Computed values

When Ta5HfN3 (Cm, monoclinic) is calculated with r2SCAN, intrinsic part, bands filled at 300 K, the σSH (r2SCAN) is -301 ħ/e S/cm and the r²SCAN intrinsic SHC for a spin current polarized along its flow direction is 289 ħ/e S/cm.